Computed values

Calculations on Sn₂Co₆Mn₃As (Immm) with r2SCAN meta-GGA yield an E_f of -0.17 eV per atom.

Calculations on AuRbF₄ (I4/mcm) with r2SCAN meta-GGA yield an E_f of -1.95 eV per atom.

Experimentally, Ag4P2O7 (phase not stated) has a formation enthalpy of -453 kcal/mol (298 K). Calculations on Ag₄P₂O₇ (Fmm2) with r2SCAN meta-GGA yield an E_f of -1.38 eV per atom.

With r2SCAN meta-GGA, we obtain for SnPt₈Gd (Amm2) an E_f of -0.53 eV per atom.

Measurements on IrF6 (phase not stated) find a formation enthalpy of -579.65 kJ/mol (298 K). Calculations on IrF₆ (R3̄) with HSE06 hybrid DFT yield an E_f of -1.49 eV per atom.

Calculations on BeNaP (P6₃/mmc) with r2SCANh yield an E_f of -0.60 eV per atom.

Calculations on TaIrTe (F4̄3m) with r2SCAN meta-GGA yield an E_f of 0.16 eV per atom.

Calculations on Ni₆Mg₂B (Fm3̄m) with r2SCAN meta-GGA yield an E_f of -0.23 eV per atom.

With GGA-PBE, we obtain for MnCa₂As₂ (Ibam) an E_f of -0.91 eV per atom.

With r2SCAN meta-GGA, we obtain for Bi₂AuGd₃La₃ (P6̄2m) an E_f of -0.83 eV per atom.

Calculations on TaBa₂TlO₆ (I4/m) with r2SCAN+rVV10 yield an E_f of -2.75 eV per atom.

With r2SCAN meta-GGA, we obtain for IrCa₃O₆ (P2₁/c) an E_f of -2.36 eV per atom.

With r2SCAN+D4, we obtain for LiAlAsCl7 (P63mc) an E_f of -1.45 eV per atom.

With r2SCAN+rVV10, we obtain for Cr₃SeI₇ (P3m1) an E_f of -0.64 eV per atom.

Calculations on HfBaRb₂Si₂O₈ (P3̄m1) with HSE06 hybrid DFT yield an E_f of -2.87 eV per atom.

Calculations on SrAgSF (P4/nmm) with HSEsol yield an E_f of -2.21 eV per atom.

In experiments on SrC2 (I4/mmm), the formation enthalpy is -18 kcal/mol, or -0.26 eV/atom (298 K). With HSE06 hybrid DFT, we obtain for monoclinic SrC₂ an E_f of -0.01 eV per atom.

Calculations on Rb2ZnF4 (Pnma) with r2SCAN+rVV10 yield an E_f of -2.82 eV per atom.

With r2SCAN meta-GGA, we obtain for MnMgSe₂ (Pmma) an E_f of -1.18 eV per atom.

With r2SCAN meta-GGA, we obtain for TiTaN2 (P63/mmc) (no spin) an E_f of -1.48 eV per atom.

With r2SCAN+rVV10, we obtain for CuLa₃O₅Cl (P4/nmm) an E_f of -3.12 eV per atom.

Calculations on Ti₅Ca₂O₁₂ (P1̄) with r2SCAN meta-GGA yield an E_f of -3.31 eV per atom.

Calculations on ThCu₂Ba₂Se₅ (C2/m) with rev-vdW-DF2 yield an E_f of -1.49 eV per atom.

Calculations on rhombohedral perovskite AlBiO₃ with r2SCAN meta-GGA yield an E_f of -2.26 eV per atom.